Computed values

Compound; Symmetry; Case; Method; Remark; Result
initially bare Ge(100), with buckled dimers (p(2×2)), then modified (added O: 0.8 per nm²); -; recoil ejection of Ge from the surface, kick along the outward normal to the Ge atom, which has 2 Ge-Ge and 1 Ge-O bonds to the surface and lies 0.07 Å below the highest atom, 1.28 nm² cell at 0 K, one trajectory after a recoil of 6.258 eV; r²SCAN molecular dynamics; -; "potential energy gain after 14.26 fs 0.75 eV; potential energy gain after 26.61 fs 1.89 eV; potential energy gain after 43.88 fs 3.01 eV; potential energy gain after 67.88 fs 3.05 eV; potential energy gain after 94.88 fs 3.04 eV; potential energy gain after 127.88 fs 3.17 eV"
product adduct in the gas-phase ligand-exchange reaction of NbF₅ with Ga(CH₃)₃ to give Nb(CH₃)F₄ and Ga(CH₃)₂F; -; singlet; ωB97M-V//ωB97X-D3(BJ); not checked against measurements; enthalpy minus the summed enthalpies of the isolated reactants, all at 298 K -95.1 kJ/mol
subsurface interstitial B under the Al/Rh-terminated RhAl(110) surface; -; 1.3 B atoms/nm², most stable site up to 2.15 Å deep; rev-vdW-DF2; -; "frequency ν of the softest of the three localized B modes with the host held fixed 471 cm-1; second lowest of the three B normal-mode frequencies in a rigid host 482 cm-1; largest of the three boron vibration frequencies in the rigid-lattice approximation 552 cm-1"
freestanding Hf₀.₅Zr₀.₅O₂ membrane with (100) faces and 8 cation layers, derived from the tetragonal P42/nmc polymorph; -; indexed on a 3.6 × 3.6 × 5.2 Å cell, Hf and Zr in alternate planes, with 3 HF taken up on each face per 37 Å² cell; LDA on r²SCAN+rVV10 geometries; "not checked against measurements; it may have no barrier to the lower form; only metastable"; "surface energy (mean of both faces, relative to the crystal and free HF at 0 K) -1.04 J m⁻²; E_form from bulk monoclinic P21/c and free molecular HF at 0 K -217.3 meV per cation"
surface reaction cyclo[CH(SiI)CHCHCHCH](ads) → cyclo[CH(Si)CHCHCHCH](ads) + I(ads) on Ti₅Si₃(0001) with mixed Si/Ti termination; -; -; rev-vdW-DF2; "this method missed its lab check; the program warned about an electronic state; no saddle, as the path falls straight to the products; the top lies below the separated reactants or products"; energy barrier of the proposed pathway from the adsorbed reactant -0.08 eV
reaction Ru(cymene)(tmm)* + O* → Ru(cyclo[C(CH(CH3)2)CHCHC(CH2)CHCH])(tmm)* + OH* on Ru(0001) precovered with 5.0 O per nm²; -; 1.59 nm² cell, cymene: p-cymene, tmm: trimethylenemethane; rev-vdW-DF2; this method missed its lab check on clean surfaces' barriers; ETS − EIS, with the reactants adsorbed separately as the initial state 1.23 eV
SiO₂(101) (α-cristobalite, 4.9 single silanols/nm²); -; "reaction O-SiMe2Cl* + H2O → O-SiMe2(OH)* + HCl (co-reactant's ligand exchange; following O-H* + SiMe2Cl2 → O-SiMe2Cl* + HCl; the grafted Si is bonded to one O of the surface), 1.63 nm² cell"; RPBE//r²SCAN+rVV10; not checked against measurements; "binding energy of the reactant to the surface (negative if bound) -0.34 eV; reaction energy from separated reactants to separated products -0.06 eV; energy of reaction with all products still adsorbed, relative to the isolated reactants -0.20 eV; energy required to desorb the gaseous product 0.13 eV"
monoclinic HfO2; P21/c; Mg on Hf's site next to Ta on Hf's site, charge 0, spin 1/2, about C1 symmetry, nucleus: Mg with 6 O at 2.01 to 2.25 Å, part of the defect, 2.16 Å from the atom with the most spin; PBEsol on HSE06 geometries; this charge is never the stable one; "²⁵Mg NQCC 3.95 MHz; Voronoi spin population of the atom -0.003 electrons"
monoclinic zirconium oxide; -; Sc_Zr, net spin 2 μB at charge +1 and 1 μB at charge 0, in a metastable form at charge 0; DD-r²SCAN; "the same atoms are lower as another defect; the carrier changes its orbital on the way; the host also self-traps holes; from an extrapolated curve; such barriers missed their lab check, and real ones can be far lower"; "classical hole capture barrier at charge 0 from the configuration coordinate diagram 0.02 eV; ΔEb for h⁺ capture (Marcus), initial charge state 0 0.03 eV"
amorphous mixed oxide of indium, gallium and zinc in the atomic proportions 1:3:6; -; "Ga atom (bonded to 4 O; 2.82 Å from the defect) at interstitial H (charge +1; as a hydroxyl; nearest metals Zn at 2.4 Å, Zn at 2.4 Å, Zn at 2.5 Å, In at 2.8 Å and Ga at 2.8 Å)"; LAK on r²SCAN geometries; "such values missed their lab check; a learned potential made the glass; includes a lasting rearrangement of the glass"; gallium-71 quadrupolar coupling C_Q -9.8 MHz
reaction RhCp(CO)2* → RhCp(CO)* + CO* on Rh(211) precovered with 1.7 (Cp) per nm²; -; 1.78 nm² cell; harmonic transition-state theory on rev-vdW-DF2; "this method missed its lab check on clean surfaces' barriers; the layer rearranges into a higher form than its reference, and a lower one may exist; the search may have missed a lower arrangement of the layer; may be too fast, as any rise to the separated fragments isn't counted"; common logarithm of the reaction probability per surface collision from the gas phase at 300 °C, layer blocking not included 0.0
am-InGaZnO₄; -; "Zn atom (neighbours O at 1.90, 1.92 and 2.01 Å; nearest metal In at 2.95 Å; 1.65 Å from the defect) with the most spin in its sphere at an O vacancy with one H 3.5 Å away (charge 0; as H on metal; the missing O was bonded to 1 In, 1 Ga and 2 Zn; the metals nearest to the vacant site are Zn at 1.6 Å, Ga at 2.1 Å, Zn at 2.2 Å, Zn at 2.2 Å and Zn at 3.6 Å)"; LAK on r²SCAN geometries; "not checked against measurements; a learned potential made the glass; the isotropic part lacks core polarization; this form is never the stable one in HSE06"; "a_iso(⁶⁷Zn) 120 MHz; principal ⁶⁷Zn HFCC (smallest in magnitude) 110 MHz; principal ⁶⁷Zn hyperfine coupling constant of intermediate magnitude 114 MHz; principal ⁶⁷Zn hyperfine coupling constant of largest magnitude 136 MHz"